Calculated properties

| Crystal | Case | Method | Magnitude of ν_imag [cm^-1] | net Hirshfeld charge on the first reactant moiety [e] |
|---|---|---|---|---|
| the transition state of the gas-phase protolysis Cu(P(CH3)3)(acac) + HCl → Cu(P(CH3)3)Cl + Hacac | singlet path; Hacac: acetylacetone (enol), acac: acetylacetonate | ωB97X-D3(BJ) | 75 | 0.34 |